β-Si3N4(0001) with 6.0 OH and 6.0 NH per nm², reaction Ru(PhEt)(Et-chd) → RuC8H12(H)* + C8H10* (addition of the surface's N-H to its Et-chd ligand and its Ru, with what it took from the surface in brackets, in which further bonds part too; Ru(PhEt)(Et-chd) = (1-ethyl-1,4-cyclohexadiene)(ethylbenzene)ruthenium), 1.50 nm² cell by rev-vdW-DF2//r²SCAN+rVV10 (remark: r2SCAN+rVV10 missed its lab check on barriers; a higher saddle may lie on the way; a lower path may exist; a spin crossing wasn't calculated; the slab has a lower form) → ΔE‡ (from the adsorbed state) 2.71 eV, TS energy relative to separated reactants 1.95 eV
4H-SiC(0001), with one H on each top Si atom, reaction Si-H* + SiMe3(NMe2) → Si-SiMe3* + HNMe2 (SiMe3(NMe2) = (dimethylamino)trimethylsilane), 0.98 nm² cell by optB88-vdW//r²SCAN+rVV10 (remark: r2SCAN+rVV10 missed its lab check on barriers; on the hexagonally stacked one of this polytype's two terraces) → ΔE‡ (from the adsorbed state) 2.68 eV, TS energy relative to separated reactants 2.10 eV
H-covered Si(001)-2×1, with its top two layers of Ge, reaction H* + H* → H2(g) (recombinative desorption) at the two atoms of one dimer (Ge-H and Ge-H), 2.36 nm² surface cell by RPBE//r²SCAN+rVV10 (remark: r2SCAN+rVV10 missed its lab check on barriers; a higher saddle may lie on the way; a lower path may exist; other bonds change too; the surface rearranged as it relaxed) → activation barrier 2.04 eV, reverse activation energy from the adsorbed products 1.16 eV
α-cristobalite SiO2(101) with a single-silanol density of 4.9 nm⁻², reaction O-H* + SiMeCl3 → O-SiMeCl2* + HCl (first ligand exchange), 1.63 nm² supercell by rev-vdW-DF2//r²SCAN+rVV10 (remark: r2SCAN+rVV10 missed its lab check on barriers) → transition-state energy above the adsorbed reactants 0.81 eV, E_TS relative to the separated reactants 0.36 eV, reverse activation energy relative to the adsorbed products 1.19 eV, overall energy barrier including desorption (largest rise from any state to a subsequent one) 0.81 eV
bare TiN(100), reaction [C5H4N]* + Ru(dmbd)(CO)3 → [C5H4N]Ru(dmbd)(CO)2* + CO (Ru(dmbd)(CO)3 = tricarbonyl(2,3-dimethylbutadiene)ruthenium) at a full inhibitor layer of pyridine (bound by pyridine → C5H4N* + ½ H2; 4.5 per nm²), less one molecule per cell,, 1.78 nm² cell by optB88-vdW//r²SCAN+rVV10 (remark: not checked against measurements; from a constrained structure, not a true saddle; its electronic state is in doubt) → ΔE‡ (from the adsorbed state) 4.12 eV
hydrogen-terminated silicon (111) with one Si-H bond per top-layer atom, etch step (*Si)Si(OH)3 + HCl(g) → *SiH + SiCl(OH)3(g) (HCl breaking the last Si-Si back bond), 1.15 nm² surface cell by r²SCAN+rVV10 (remark: this method missed its lab check on barriers) → intrinsic activation barrier (referenced to the adsorbed reactants) 1.25 eV, barrier height relative to the separated reactants 0.84 eV, reverse activation energy relative to the adsorbed products 1.90 eV
amorphous Al2O3 with 7.2 OH per 100 Å² of surface, reaction B2H6 → B2H6* (in which its B-H bond parts), 1.11 nm² supercell by rev-vdW-DF2//r²SCAN+rVV10 (remark: r2SCAN+rVV10 missed its lab check on barriers; includes a surface proton's move; one patch of a glass that a learned potential made; the slab has a lower form) → ΔE‡ (from the adsorbed state) 0.40 eV
native oxide of Co metal (wurtzite CoO(0001) model, 5.7 bridging OH groups per nm²), reaction C5H7O2* + H2O → Hacac + OH* at a full inhibitor layer of acetylacetone (enol) (bound by Hacac + OH* → C5H7O2* + H2O; 2.8 per nm²), 1.40 nm² supercell by r²SCAN+rVV10 (remark: this method missed its lab check on layers' densities and losses; a higher saddle may lie on the way; a lower path may exist; includes a rearrangement of the surface; the saddle may be that of another motion) → ΔE‡ (from the adsorbed state) 1.60 eV
hydrogenated a-Si containing 10 atomic percent hydrogen (represented by H12Si108), reaction Si-H + HF → Si-F + H2 of one molecule with one Si-H bond, for a typical Si–H bond of 1.5 Å, d(Si–H) = 1.50 Å and d(Si–Si) = 2.30, 2.30, 2.36 Å at the attacked Si, departing H coordinated to 1 Si by r²SCAN on r²SCAN+rVV10 geometries (remark: barely checked against measurements; a learned potential made the glass; probably about 0.2 eV too low, to judge by coupled cluster on molecules) → activation energy relative to the molecule's lowest-energy state next to the bond 1.61 eV
AlN(10-10) fully covered by NH2 on the top Al sites and H on the top N sites, one per site, reaction N-H* + N-AlEt2* → (N)2AlEt* + C2H6 (later ligand exchange; following N-H* + AlEt3 → N-AlEt2* + C2H6; the grafted Al is bonded to one N and one NH2 of the surface), 0.93 nm² surface cell by ωB97M-V//r²SCAN+rVV10 (remark: r2SCAN+rVV10 missed its lab check on barriers; a higher saddle may lie on the way; a lower path may exist) → activation barrier 1.54 eV, reverse activation energy from the adsorbed products 1.04 eV
bare wurtzite ZnO(10-10), ligand transfer O* + COCl2 → O-COCl* + Cl*, which hands Cl to a top Zn atom (originally bonded to 3 O), 1.34 nm² cell by HSE06-D3(BJ)//r²SCAN+rVV10 (remark: not checked against measurements) → ΔE‡ relative to the adsorbed state 0.09 eV, TS energy relative to separated reactants -0.70 eV, reverse activation barrier, E_a,rev 2.45 eV, overall barrier (largest rise from any state to a later one) 0.09 eV
H-covered Ge(001)-2×1, reaction Si2H6(g) + H* → SiH3* + SiH4(g) (exchange with a surface group; the two bonds swap partners) at a surface Ge atom, 2.56 nm² cell by HSE06-D3(BJ)//r²SCAN+rVV10 (remark: not checked against measurements) → transition-state energy relative to the adsorbed state 2.24 eV, transition state energy with respect to the isolated reactants 1.68 eV, reverse activation energy from the adsorbed products 2.47 eV, overall energy barrier including desorption (largest rise from any state to a later one) 2.24 eV